Calculated properties

We ran PBE on the RuNiAl2 (110) surface in #123 (6.3 Å film) (remark: doubtful: it includes the strain energy of another functional's geometry) and found that its surface energy σ is 1.94 J m⁻².
We ran PBE on the beta-silver aluminate (010) surface (3.4 Å film) (remark: doubtful: it includes the strain energy of another functional's geometry) and found that its surface energy σ is 1.19 J m⁻².
When the Al4BiAs2Sb (11-20) surface in #160 (10.7 Å film) is calculated with PBE+D3 (remark: doubtful: it includes the strain energy of another functional's geometry), the surface energy σ is 0.68 J m⁻².
When the NiTeSe (11-20) surface in #156 (7.4 Å film) is calculated with MACE-MPA-0 (machine-learned potential), the surface energy σ is 0.60 J m⁻².
We ran PBE+D3(BJ) on the (010) surface of BiSb3Se3Te3 in Cm (4.2 Å film) (remark: doubtful: it includes the strain energy of another functional's geometry) and found that its surface energy σ is 0.45 J m⁻².
We ran PET-OMat-S (machine-learned potential) on the In2GaSb3 (100) surface in #44 (6.8 Å film) and found that its surface energy σ is 0.38 J m⁻².
When the (11-20) surface of AlH3 in R-3c (4.4 Å film) is calculated with MACE-MPA-0+D3(BJ) (machine-learned potential), the surface energy σ is 0.86 J m⁻².
When the Mg3Zn2HgO6 (100) surface in #5 (14.7 Å film) is calculated with PET-OMAD-S+D3(BJ) (machine-learned potential), the surface energy σ is 1.46 J m⁻².
When the TiCo2Al (110) surface in #123 (8.3 Å film) is calculated with vdW-DF-cx (remark: doubtful: it includes the strain energy of another functional's geometry), the surface energy σ is 2.25 J m⁻².
We ran PET-MAD-S 1.6 (machine-learned potential) on the TaNb2N3 (10-10) surface in #155 (5.9 Å film) and found that its surface energy σ is 3.33 J m⁻².
We ran PET-MAD-S 1.6 (machine-learned potential) on the ordered W0.2Mo0.8 (110) surface in #87 (9.9 Å film) and found that its surface energy σ is 3.25 J m⁻².
We ran MACE-MPA-0 (machine-learned potential) on the B1 hafnium nitride (110) surface (12.7 Å film) and found that its surface energy σ is 2.38 J m⁻².
When the zinc-blende gallium arsenide (110) surface in #216 (16.0 Å film) is calculated with r2SCAN, the surface energy σ is 0.72 J m⁻². In the lab, it shows a surface energy of 0.73 J/m² (single crystal, (110) face, indentation bend fracture).
When the (010) surface of Hg2ZnSTe2 in Imm2 (4.4 Å film) is calculated with PBEsol, the surface energy σ is 0.18 J m⁻².
We ran LDA (VWN) on the MnP-type nickel monosilicide (100) surface in #62 (10.4 Å film) (remark: doubtful: it includes the strain energy of another functional's geometry) and found that its surface energy σ is 2.57 J m⁻².
When the (110) surface plane of tungsten (W) in #229 (13.4 Å film) is calculated with MACE-MPA-0 (machine-learned potential), the surface energy σ is 3.26 J m⁻². As measured, W (Im-3m) has a mean surface energy of 2.9 J/m².